* ordered W0.25Mo0.75(010) surface (space group Immm), 6.7 Å thick layer: LDA electronic density of states near the Fermi level (within about 0.2 eV) 0.977 states/eV per atom
* hcp Pd(10-10) surface (space group P63/mmc), 14.1 Å thick layer: GGA-PBEsol electronic density of states near the Fermi level (within about 0.2 eV) 2.079 states/eV per atom
* CuAl5, (001) film, about 13 Å thick ({111} on the underlying cubic axes), with Pt for the outermost Al: RPBE (remark: doubtful) electronic density of states near the Fermi level (within about 0.2 eV) 0.286 states/eV per atom
* Nb-W-Mo compound Nb2WMo2 (space group R-3m), (0001) face, 13.8 Å thick layer: r²SCAN electronic density of states near the Fermi level (within about 0.2 eV) 0.699 states/eV per atom
* cobalt copper silicide CoCuSi4 (space group R-3m), (11-20) face, 5.8 Å thick layer: GGA-PBEsol electronic density of states near the Fermi level (within about 0.2 eV) 0.535 states/eV per atom
* ordered PtGe0.5Si0.5(100) surface (space group Pmn21), 5.5 Å thick layer: LDA electronic density of states near the Fermi level (within about 0.2 eV) 0.456 states/eV per atom
* alpha-Sr2VO4: GGA-PBEsol electronic density of states near the Fermi level (within about 0.2 eV) 0.326 states/eV per atom, spin polarization around the Fermi energy 82.58 %, highest spin moment of any atom 0.740 μB
* SbVSe4 (space group Imma), (110) surface, 7.7 Å film: GGA-PBEsol (remark: doubtful) electronic density of states near the Fermi level (within about 0.2 eV) 0.408 states/eV per atom
* ordered PdGe0.5Si0.5 (space group Pmn21): GGA-PBEsol electronic density of states near the Fermi level (within about 0.2 eV) 0.268 states/eV per atom
* Li-Hg compound LiHg3 (space group P63/mmc): GGA-PBEsol electronic density of states near the Fermi level (within about 0.2 eV) 0.282 states/eV per atom
* Au(111) surface (space group Fm-3m), 7.1 Å thick layer: LDA (VWN) electronic density of states near the Fermi level (within about 0.2 eV) 0.322 states/eV per atom
* bcc Mo: r²SCAN electronic density of states near the Fermi level (within about 0.2 eV) 0.569 states/eV per atom, ⟨vF⟩ 8.244 10⁵ m/s